[HSEsol] CuSbTe2 (P3m1): volume per atom = 27.5 Å^3/atom
[DFT (PBEsol)] Zr3C2Cl2 (P-3m1, No. 164): rigidity modulus = 24 GPa, E-modulus = 59 GPa
[r2SCAN+rVV10 with independent particles and HSE06's gap, at long wavelengths] TaKSeS (P63mc, No. 186): static birefringence Δn (IPA) = 0.663, long-wavelength refractive index (IPA) = 3.17
[DFT (r2SCAN)] CuMgVO5H (P212121, No. 19): density ρ = 3.90 g/cm3, energy relative to competing phases = 40 meV atom⁻¹, cohesive energy (E_coh) = 4.99 eV atom⁻¹